DFT results

Calculations on LiAuZr (I4mm, tetragonal) with PBEsol yield a wavenumber of the lowest-lying optical phonon at the Brillouin zone centre (negative if imaginary) of 115.6 1/cm.
With PBEsol, we obtain for akimotoite (magnesium metasilicate) a K0 of 202 GPa. Experiment gives it a bulk modulus of 212 GPa (ilmenite, 300 K).